Simulation summary

Formula & Case & Functional & Bader charge of the kicked Cl (before the kick) [e] \\
\hline
β-Si3N4 (0001) face with 6.0 NH2 and 6.0 NH per nm², with HCl then added at 0.7 per nm² & recoil ejection of Cl from the surface, kick along the outward normal to the Cl atom, which has no covalent bonds to the surface and is outermost, 1.50 nm² cell at 0 K & DFT-r2SCAN & -0.78 \\